{"compound": "Zr2Ta3N5", "space_group": "R-3m", "method": "PET-OMat-S (machine-learned potential)", "formation energy [eV/atom]": -1.28}
{"compound": "FeCo3B4", "space_group": "Cm", "method": "PBEsol", "formation energy [eV/atom]": -0.45}
{"compound": "Re2S3Se", "space_group": "P-3m1", "method": "PBE+D3(BJ)", "formation energy [eV/atom]": -0.34}
{"compound": "TaReS3Te", "space_group": "P3m1", "method": "LDA", "remark": "doubtful: it includes the strain energy of another functional's geometry", "formation energy [eV/atom]": -0.71}